Computed values

r²SCAN run on Ru [P63/mmc], free-standing 0.43 nm thick (0001) film, 2 atomic layers (remark: this method missed its lab check on elements' work functions) finished: work function Φ = 5.07 eV
r²SCAN+rVV10 run on pristine Ir(111), surface Ir atom (bonded to 9 Ir, and to Cl of the adsorbate; level with the adsorbate-free surface's top heavy atom; one of 5 alike) beside reacted WCl6 (split into Cl5W (on Ir) and Cl (on Ir)), θ = 0.98 nm⁻² (remark: other products may be lower) finished: minimum Ir–Ir bond length = 2.64 Å, longest Ir–Ir bond = 2.76 Å, length of the Ir-Cl bond to the adsorbed species = 2.47 Å
r²SCAN run on low-density a-InGaZnO4 model with ρ = 4.75 g·cm⁻³, O atom (bonded to 2 In and 1 Ga; to 2 In, 1 Ga and 1 Zn without the defect; 3.52 Å from the defect) at an O vacancy (charge +2; the missing O was bonded to 1 In and 3 Zn; nearest metals In at 2.0 Å, Zn at 2.0 Å, Zn at 2.3 Å, Zn at 3.1 Å and Zn at 3.2 Å) (remark: such values missed their lab check; a learned potential made the glass) finished: ¹⁷O NMR quadrupolar coupling parameter C_Q = 4.59 MHz, quadrupole asymmetry parameter η = 0.42
transition-state theory on optB88-vdW//r²SCAN+rVV10 run on a-SiO2 with a surface OH coverage of 4.1 per nm², tricarbonyl(trimethylenemethane)ruthenium adsorbed on a full inhibitor layer of (tert-butyl)(dimethylamino)dimethylsilane (bound by SiMe2(tBu)(NMe2) + H* → SiC6H15* + C2H7N; 2.1 per nm²), less one molecule per cell,, supercell area of 1.45 nm² (remark: not checked against measurements; one patch of a glass that a learned potential made; the slab has a lower form; with estimated vibrations) finished: Arrhenius activation energy for molecular desorption (250 °C) = 0.77 eV, common logarithm of k_des in s⁻¹ for the molecularly adsorbed species leaving intact at 150 °C = 8.4, common logarithm of k_des in s⁻¹ for the molecularly adsorbed species leaving intact at 250 °C = 10.2, common logarithm of k_des in s⁻¹ for the molecularly adsorbed species leaving intact at 350 °C = 11.3